| Crystal | Space group | Method | Result |
|---|---|---|---|
| tetragonal AgPt2Y5 | I4/mcm | r2SCAN meta-GGA | electric field gradient Vzz at Pt 9.82 ×10²¹ V/m²; ηQ(Pt) 0.61; electric field gradient Vzz at Ag 2.01 ×10²¹ V/m² |
| trigonal Zn2Pt2LaBa | P-3m1 | r2SCAN meta-GGA | electric field gradient Vzz at Pt 20.9 ×10²¹ V/m²; ηQ(Pt) 0.00 |
| hexagonal Al5PtY3 | P-62m | r2SCAN meta-GGA | electric field gradient Vzz at Pt -4.37 ×10²¹ V/m²; ηQ(Pt) 0.00 |
| orthorhombic AuMg2Ac | Cmcm | r2SCAN meta-GGA | electric field gradient Vzz at Au 26.8 ×10²¹ V/m²; ηQ(Au) 0.18; magnitude of the Au quadrupole coupling constant 354 MHz; highest NQR transition frequency for Au 178 MHz |
| tetragonal IrNbCa | P4/nmm | r2SCAN meta-GGA | electric field gradient Vzz at Ir -14.1 ×10²¹ V/m²; ηQ(Ir) 0.00; magnitude of the Ir quadrupole coupling constant 279 MHz; highest NQR transition frequency for Ir 140 MHz |
| tetragonal Pt2Pd2Ni | I4/mmm | r2SCAN meta-GGA | electric field gradient Vzz at Pt 2.36 ×10²¹ V/m²; ηQ(Pt) 0.00 |
| orthorhombic IrRuFeW | Pmmm | r2SCAN meta-GGA | electric field gradient Vzz at Ir 10.0 ×10²¹ V/m²; ηQ(Ir) 0.90; magnitude of the Ir quadrupole coupling constant 198 MHz; highest NQR transition frequency for Ir 111 MHz |
| orthorhombic Ga2CuLa3 | Pnma | r2SCAN meta-GGA | electric field gradient Vzz at Cu 8.12 ×10²¹ V/m²; ηQ(Cu) 0.16; magnitude of the Cu quadrupole coupling constant 43.2 MHz; highest NQR transition frequency for Cu 21.7 MHz |
| tetragonal InMnPt2 | I4/mmm | r2SCAN meta-GGA | electric field gradient Vzz at Pt 7.05 ×10²¹ V/m²; ηQ(Pt) 0.00 |
| Sc2AgAu2Zn3 | P-4m2 | r2SCAN meta-GGA | electric field gradient Vzz at Ag 0.03 ×10²¹ V/m² |
| orthorhombic Sn4IrNiCa2 | Amm2 | r2SCAN meta-GGA | electric field gradient Vzz at Ir -10.7 ×10²¹ V/m²; ηQ(Ir) 0.68 |
| EuIrP | P213 | r2SCAN meta-GGA | electric field gradient Vzz at Eu -0.31 ×10²¹ V/m²; magnitude of the Eu quadrupole coupling constant 6.77 MHz; highest NQR transition frequency for Eu 2.03 MHz; electric field gradient Vzz at Ir 34.2 ×10²¹ V/m²; ηQ(Ir) 0.00 |
| CsNi2F6 | Fd-3m | r2SCAN+U | electric field gradient Vzz at Cs 0.00 ×10²¹ V/m²; electric field gradient Vzz at Ni -0.27 ×10²¹ V/m²; ηQ(Ni) 0.00; magnitude of the Ni quadrupole coupling constant 1.05 MHz; highest NQR transition frequency for Ni 0.526 MHz |
| orthorhombic Pt2DySi | Pnma | r2SCAN meta-GGA | electric field gradient Vzz at Pt -17.3 ×10²¹ V/m²; ηQ(Pt) 0.42; ηQ(Si) 0.32 |
| Tl3OsBr2Cl6 | C2/m | r2SCAN+rVV10 | electric field gradient Vzz at Os -7.15 ×10²¹ V/m²; ηQ(Os) 0.27; magnitude of the Os quadrupole coupling constant 149 MHz; highest NQR transition frequency for Os 75.3 MHz |
| Ac2AuAs2O | C2/m | r2SCAN meta-GGA | electric field gradient Vzz at Au 50.5 ×10²¹ V/m²; ηQ(Au) 0.32; magnitude of the Au quadrupole coupling constant 668 MHz; highest NQR transition frequency for Au 339 MHz |